{"compound": "dissociation of adsorbed Ru(CO)5 into adsorbed Ru(CO)4 and CO on Al-terminated RuAl(100) with 16.1 preadsorbed H atoms per nm²", "system": "1.61 nm² cell", "method": "harmonic transition-state theory on rev-vdW-DF2", "remark": "this method missed its lab check on clean surfaces' barriers; any barrier to entering the layer is left out; may be too fast, as any rise to the separated fragments isn't counted", "log10 γ (reaction probability per gas-phase collision with the surface, no blocking by the layer, 300 °C)": 0.0}
{"compound": "a single W adatom at a close-packed step of Nb(110)", "method": "transition-state theory on RPBE with PBEsol's prefactor", "remark": "the same calculation in r2SCAN+rVV10 missed its lab check on barriers; the adatom is metastable, as it's lower once it enters or rearranges the surface; the slab's magnetism may be an artefact; the prefactor is assumed, and may be tenfold off", "Γex per path for step descent at 25 °C [s⁻¹]": 1.5e+09, "Γex per path for step descent at 100 °C [s⁻¹]": 6.1e+09, "Γex per path for step descent at 250 °C [s⁻¹]": 2.9e+10, "Γex per path for step descent at 400 °C [s⁻¹]": 6.8e+10}
{"compound": "monoclinic hafnia", "system": "substitutional magnesium on the hafnium site paired with substitutional tungsten on the hafnium site (MgHf–WHf), charge +1, spin 1/2, about C1 symmetry, nucleus: Mg with 7 O at 2.01 to 2.41 Å, part of the defect, 2.16 Å from the atom with the most spin", "method": "DD-PBE0 on HSE06 geometries", "remark": "this charge is never the stable one", "e²qQ/h for ²⁵Mg [MHz]": 4.54, "Voronoi atomic spin population ρ [electrons]": -0.003}
{"compound": "NH2* on Ru(10-15) with C5H5 preadsorbed at 1.8 nm⁻²", "system": "1.69 nm² cell", "method": "rev-vdW-DF2", "smallest bond length between N of the adsorbate and Ru of the surface [angstrom]": 2.08, "N–H bond length in the adsorbate [angstrom]": 1.02}
{"compound": "gaseous LaCl2(SMe)", "system": "name: dichloro(methanethiolato)lanthanum", "method": "G0W0@ωB97X-D3(BJ)//ωB97X-D3(BJ)", "remark": "not checked against measurements", "vertical ionization energy from occupied level 1 (counted from the HOMO, degenerate levels as one) [eV]": 9.3, "vertical ionization energy from occupied level 2 (counted from the HOMO, degenerate levels as one) [eV]": 9.6, "vertical ionization energy from occupied level 3 (counted from the HOMO, degenerate levels as one) [eV]": 11.3, "vertical ionization energy from occupied level 4 (counted from the HOMO, degenerate levels as one) [eV]": 11.5, "vertical ionization energy from occupied level 5 (counted from the HOMO, degenerate levels as one) [eV]": 11.7, "vertical ionization energy from occupied level 6 (counted from the HOMO, degenerate levels as one) [eV]": 12.0}
{"compound": "SiH3CH3 adsorbed on silicon-terminated PtSi(011) (lattice axes b < a < c) with a precoverage of 15.8 Si per nm²", "system": "1.58 nm² cell", "method": "RPBE//rev-vdW-DF2", "remark": "the same calculation in rev-vdW-DF2 missed its lab check on clean surfaces; the search may have missed a lower arrangement of the layer", "adsorption energy E_ads (negative = bound) [eV]": 0.18, "change in adsorbate binding energy from the clean surface (positive = weakened, negative = strengthened) [eV]": 0.01}
{"compound": "adsorbed Al(CH3) on RhAl(110) (mixed Al/Rh termination, Al precoverage 9.9 nm⁻²)", "system": "1.01 nm² cell", "method": "optB88-vdW//rev-vdW-DF2", "remark": "the same calculation in rev-vdW-DF2 missed its lab check on clean surfaces", "formation energy (reference species: Al(s), CH4(g), H2(g)) [eV]": -0.42, "change in adsorbate binding energy from the clean surface (positive = weakened, negative = strengthened) [eV]": 0.61}
{"compound": "hydroxylated α-cristobalite SiO2(101) with 4.9 single silanols per nm²", "system": "reaction O-Ni(acac)* + H2O → O-Ni(OH)* + Hacac (co-reactant's ligand exchange; following O-H* + Ni(acac)2 → O-Ni(acac)* + Hacac; the grafted Ni is bonded to one O and one OH of the surface), 1.63 nm² cell", "method": "r2SCAN+rVV10", "remark": "the saddle may be that of another motion", "ΔZPE‡ (transition state minus adsorbed state) [eV]": -0.09, "ZPE correction to the transition state energy, referenced to the separated reactants [eV]": 0.03}
{"compound": "aqueous cleavage of the Si-O bond of Si(OH)3-OB(OH)3⁻ (a cluster model of borosilicate glass) by HF with HCl", "system": "3 further explicit waters, etchant at 1 mol/L, its parts already together, associative path", "method": "r2SCAN-D4/SMD//B3LYP-D4", "remark": "this method missed its lab check; in ωB97M-V/SMD it lies below a neighboring minimum, so is no barrier from that side", "ΔG(separated reactants → TS2) at 25 °C (H transfer) [kJ/mol]": -17.1, "fourth transition-state free energy with respect to infinitely separated reactants (hydrogen transfer, 25 °C) [kJ/mol]": -15.3}
{"compound": "hydroxylated α-Al2O3(0001), with 15.3 bridging OH per nm²", "system": "band of the symmetric Si-O stretch of O bonded to C and Si (mixed with the skeletal bend at Si bonded to C and three O; the higher in wavenumber of 2 such; one mode per cell) at the reacting site after the step O-H* + SiPh(OMe)3 → O-SiPh(OMe)2* + MeOH, 1.4 nm² cell", "method": "rev-vdW-DF2", "remark": "such values missed their lab check in r2SCAN+rVV10; the product may have lower forms", "ω_harm [cm-1]": 718}
{"compound": "Ni(CH2CHCH)* ⟶ Ni* + CH2CHCH* dissociation on the Al-terminated (100) facet of NiAl", "method": "optB88-vdW//rev-vdW-DF2", "remark": "the same calculation in rev-vdW-DF2 missed its lab check", "forward activation barrier from the adsorbed reactant [eV]": 0.37}
{"compound": "clean Al(111) + 7.3 O/nm²", "system": "recoil ejection of AlO from the surface, kick along the outward normal to the group AlO as a whole with ligands that it shared with its neighbours, which has 8 Al-Al, 1 Al-O and 2 O-Al bonds to the surface and whose Al lies 0.70 Å below the highest atom, 0.83 nm² cell at 0 K, one trajectory after a recoil of 11.66 eV, the departing fragment being the kicked atoms with any ligands that hung on them, less any that have broken away", "method": "r2SCAN molecular dynamics", "sphere-projected magnetic moment of the leaving fragment at 7.49 fs [μB]": 0.00, "sphere-projected magnetic moment of the leaving fragment at 15.02 fs [μB]": 0.00, "sphere-projected magnetic moment of the leaving fragment at 22.64 fs [μB]": 0.00, "sphere-projected magnetic moment of the leaving fragment at 32.08 fs [μB]": 0.00, "sphere-projected magnetic moment of the leaving fragment at 43.81 fs [μB]": 0.00, "sphere-projected magnetic moment of the leaving fragment at 56.53 fs [μB]": 0.00}
{"compound": "gaseous RuF3(OH)", "system": "name: trifluoro(hydroxo)ruthenium", "method": "G0W0@ωB97X-D3(BJ)//ωB97X-D3(BJ)", "remark": "not checked against measurements; a ground state's spin is unsure", "vertical ionization energy from occupied level 13 (counted from the HOMO, degenerate levels as one) [eV]": 16.2, "vertical ionization energy from occupied level 14 (counted from the HOMO, degenerate levels as one) [eV]": 16.9, "vertical ionization energy from occupied level 15 (counted from the HOMO, degenerate levels as one) [eV]": 17.2, "vertical ionization energy from occupied level 16 (counted from the HOMO, degenerate levels as one) [eV]": 17.5, "vertical ionization energy from occupied level 17 (counted from the HOMO, degenerate levels as one) [eV]": 18.2, "vertical ionization energy from occupied level 18 (counted from the HOMO, degenerate levels as one) [eV]": 18.4}
{"compound": "perovskite CaTiO3 with 1 La for Ca and 1 Na for Ca in 8 formula units", "system": "lowest arrangement found, stress-free, space group Pm", "method": "DD-PBE0 on r2SCAN+rVV10 geometries", "remark": "not checked against measurements", "calculated E_gap [eV]": 3.90}
{"compound": "non-crystalline In-Ga oxide of metal composition In:Ga = 3:1", "system": "In atom (bonded to 4 O; 3.06 Å from the defect) at an O vacancy (charge +2; the missing O was bonded to 2 In and 1 Ga; nearest metals Ga at 2.1 Å, In at 2.5 Å, In at 2.7 Å, In at 3.1 Å and In at 3.2 Å)", "method": "HSE06 on r2SCAN geometries", "remark": "such values missed their lab check, which had only other elements; a learned potential made the glass", "nuclear quadrupole interaction constant C_Q(¹¹⁵In) [MHz]": -241}
{"compound": "Ag", "space_group": "Fm-3m", "system": "free-standing 0.71 nm thick (111) film, 3 atomic layers, with 6.9 N atoms/nm² adsorbed in an ordered layer on the top face", "method": "r2SCAN", "remark": "magnetic here, unlike the bulk, perhaps spuriously; the adsorbed layer is unstable against desorbing as molecules", "N(EF) per atom of the conductor [states/(eV atom)]": 0.310}
{"compound": "aqueous conversion of [Ce(C7H3NO4)(H2O)6]⁺ (capped square antiprismatic, doublet, ligand bound by 2 carboxyl O and 1 ring N) to [Ce(C7H3NO4)(H2O)5]⁺ (dodecahedral, doublet, ligand bound by 2 carboxyl O and 1 ring N)", "system": "balanced by liquid water; ligand, in any protonation state: dipicolinate", "method": "ωB97M-V/SMD//B3LYP-D4 with no outer waters", "remark": "not checked against measurements", "ΔG⦵ at 25 °C [kJ/mol]": 3.9}
{"compound": "interstitial hydrogen in amorphous indium germanium oxide (In:Ge = 5:1)", "system": "155-atom sample no. 1", "method": "DD-PBE0", "remark": "a learned potential made the glass; not checked against measurements", "position of the (+1/-1) defect level below the bottom of the conduction band (energetically most favourable site for each charge, hydride centres only at -1) [eV]": -0.84, "Ec − E(+1/-1), lowest-energy site for each charge state [eV]": -0.42}
{"compound": "non-crystalline Ga-Zn oxide of metal composition Ga:Zn = 5:1", "system": "O atom (of a hydroxyl; neighbours Ga at 1.92 Å (which has 5 O), Zn at 2.04 Å (5 O); H at 0.963 Å; 0.96 Å from the defect) at interstitial H (charge -1; as a hydroxyl; nearest metals Zn at 2.5 Å, Ga at 2.5 Å, Ga at 2.5 Å, Ga at 2.6 Å and Ga at 2.8 Å)", "method": "LAK ΔSCF on r2SCAN geometries", "remark": "a learned potential made the glass; metals trap two of the electrons; includes a lasting rearrangement of the glass; without the cell's charged background, about 0.2 eV higher per unit of positive charge", "ΔEB(O 1s) with respect to the pristine-film O average [eV]": 0.96}
{"compound": "bilayer of GaSe-type Ga2SSe (S-Ga-Ga-Se from the bottom) in AbbA CaaC stacking", "system": "sites lettered from the bottom, anions in capitals", "method": "HSE06-D3(BJ) on r2SCAN+rVV10 geometries", "remark": "not checked against measurements", "change in electrostatic potential from the bottom vacuum to the top vacuum [mV]": 430.1}
{"compound": "Os2Al3", "space_group": "I4/mmm", "system": "free-standing (110) slab, 0.22 nm thick,, 1 atomic layer", "method": "PBEsol on rescaled r2SCAN geometries", "remark": "this method missed its lab check on elements' work functions", "work function [eV]": 4.94}
{"compound": "N_O near the a-Al2O3/a-InGa3Zn2O8 interface", "system": "1.1 Å into the amorphous InGa3Zn2O8 from interface 1, at a site bonded to 2 Ga + 1 In", "method": "HSE06", "remark": "one site in one model; the glass itself may hold the carrier; includes a wider rearrangement of the stack; not converged with the cell's size; this method missed its lab check; includes rebonding", "ΔQ (+2/-1) [amu^½ Å]": 28.6}
{"compound": "SiH3SiH2SiH2* → SiH3SiH2* + SiH2* on the Mo/Si-terminated tetragonal MoSi2(110) surface", "method": "optB88-vdW//rev-vdW-DF2", "remark": "the same calculation in rev-vdW-DF2 missed its lab check; a bond is so stretched that an adsorbate may be little more than its pieces", "forward activation barrier from the adsorbed reactant [eV]": 0.39}
{"compound": "aqueous Si(OH)3-GeH3 + HF + H3O⁺ reaction (Si–Ge cleavage, SiGe cluster model)", "system": "3 further explicit waters, etchant at 1 mol/L, its parts already together, associative path", "method": "ωB97M-V/SMD//B3LYP-D4", "remark": "this method missed its lab check", "electronic energy ΔE of the prereaction complex referenced to the free reactants [kJ/mol]": -42.5, "electronic energy ΔE of transition state 1 (2 hydrogen transfers and Si–F bond formation) referenced to the free reactants [kJ/mol]": -4.0, "first-intermediate (adduct) electronic energy relative to the free reactants [kJ/mol]": -28.6, "electronic energy change from the isolated reactants to transition state 2 (Si-Ge bond dissociation) [kJ/mol]": 4.7, "electronic energy of IM2 (bond cleaved, new group attached to the centre) with respect to the isolated reactants [kJ/mol]": -10.6, "ΔE(TS3) vs. separated reactants (2 H transfers) [kJ/mol]": -4.2}